First-principles data

Crystal	System	Theory	Remark	Result
amorphous InGaZnO4 surface carrying 6.9 × 10¹⁴ OH/cm²	band of the Ga-O stretch of O bonded to Ga and W (one mode per cell) at the reacting site after the step O-H* + WF6 → O-WF5* + HF, supercell cross-section 1.2 nm²	rev-vdW-DF2	not checked against measurements; one small patch, and a learned potential made the glass; the product may have lower forms; less sure, as it couples to atoms that were held	infrared intensity (per cell, field normal to the surface) 10 km/mol
OH-terminated α-cristobalite SiO2(101) with 4.9 single Si-OH groups per nm²	band of the O-H stretch of weakly hydrogen-bonded OH bonded to Si (one mode per cell) at the reacting site before the step O-SiMe3* + GaMe3 → O-GaMe2* + SiMe4 (earlier: SiMe3(NMe2) binds at O-H and loses NMe2 as HNMe2), supercell cross-section 1.6 nm²	PBEsol	not checked against measurements; rough, from few k-points	infrared intensity (per cell, summed over both in-plane directions) 420 km/mol
Si(100)-(2×1) with the dangling bond of each dimer atom saturated by H	band of the rock of BH2 bonded to B (mixed with the wag of H bonded to two B; one mode per cell) at the reacting site after the step Si-H* + B2H6 → Si-B2H5* + H2, supercell cross-section 1.2 nm²	r2SCAN+rVV10	not checked against measurements; the product may have lower forms	infrared intensity (per cell, field normal to the surface) 0.4 km/mol
adsorbate-free Mo(110)	band of the bend of CH bonded to two C and two Mo (mixed with the bend of CH bonded to two C and Mo; C-C stretch of CH bonded to two C and Mo; the 4th highest in wavenumber of 7 such; 2 modes per cell) at the reacting site before the step C5H5* + H* → CpH (earlier: CpH dissociates at a bond to H), supercell cross-section 1.1 nm²	rev-vdW-DF2	not checked against measurements	infrared intensity (per cell, field normal to the surface) 1.3 km/mol
Ge(100)-(2×1), with one SH and one H on each dimer, and every SH on the same side of the row	band of the rock of CH3 bonded to N (mixed with the antisymmetric deformation of CH3 bonded to N; the highest in wavenumber of 3 such; 3 modes per cell) at the reacting site after the step S-H* + Hf(NMe2)4 → S-Hf(NMe2)3* + HNMe2, 1.3 nm² cell	PBEsol	not checked against measurements; the product may have lower forms; rough, from few k-points	infrared intensity (per cell, summed over both in-plane directions) 130 km/mol
hydroxylated α-Al2O3(0001), with 15.3 bridging OH per nm²	band of the O-H stretch of hydrogen-bonded OH bonded to Hf (one mode per cell) at the reacting site after the step O-H* + O-Hf(OH)3* → (O)2Hf(OH)2* + H2O (earlier: HfCl4 binds at O-H and loses Cl as HCl, then H2O replaces the grafted group's Cl with OH, releasing HCl (three times)), 1.4 nm² cell	PBEsol	not checked against measurements; the product may have lower forms; rough, from few k-points	infrared intensity (per cell, summed over both in-plane directions) 280 km/mol
β-Si3N4(0001) with 6.0 NH2 and 6.0 NH per nm²	band of the scissor of NH2 bonded to Si (one mode per cell) at the reacting site after the step N-H* + SiMe3Cl → N-SiMe3* + HCl, 1.5 nm² cell	PBEsol	not checked against measurements; the product may have lower forms; rough, from few k-points	infrared intensity (per cell, summed over both in-plane directions) 9.2 km/mol
bare Ru(0001)	band of the twist of CH2 bonded to N and Ru (mixed with the rock of CH2 bonded to N and Ru; rock of CH3 bonded to N; one mode per cell) at the reacting site after the step NMe2* → MeN=CH2* + H* (earlier: NMe2 is adsorbed alone), 1.0 nm² cell	rev-vdW-DF2	not checked against measurements; the product may have lower forms	infrared intensity (per cell, field normal to the surface) 0.0 km/mol